gamma-copper(II) molybdate by DFT-r2SCAN -> √⟨u²⟩ per Cartesian component for Cu at 298 K 0.087 angstrom, √⟨u²⟩ per Cartesian component for Mo at 298 K 0.073 angstrom, √⟨u²⟩ per Cartesian component for O at 298 K 0.105 angstrom